Calculated properties

Formula & Symmetry & System & Theory & Result \\
\hline
Fe₂Ga₂S₅ & P-3m1 & - & r2SCAN+rVV10 & layer thickness between outermost nuclei 11.77 Å; layer strain when freed 0.0 %; layer spacing in the crystal 14.94 Å; shortest contact between layers 3.80 Å \\
K₃N₁₁P₆ & P4₁32 & interstitial N & DFT-HSE06 & transition level above valence band (+2/+1) 0.26 eV; transition level below conduction band (+2/+1) 5.13 eV; transition level above valence band (+1/0) 2.07 eV; transition level below conduction band (+1/0) 3.33 eV \\